DFT results

Q: What does r2SCAN give for Cu₃SiSe₄ (space group I4̄2m, No. 121)?
A: The formation energy is -0.36 eV per atom.